Simulation summary

| crystal | space group | method | remark | highest-frequency Γ mode without LO–TO splitting [cm⁻¹] |
|---|---|---|---|---|
| MoNi3 | P63/mmc | MACE-MPA-0 (machine-learned potential) | without LO-TO splitting | 212 |